Calculated properties

compound, symmetry, case, theory, PBEsol energy relative to the mixture of competing phases [meV/atom]
Li3Y13O10N6, P4/mmm, compare: mixture, PBEsol against the same mixture relaxed again, 34
HfO, P-62m, compare: mixture, PBEsol against the same mixture relaxed again, 28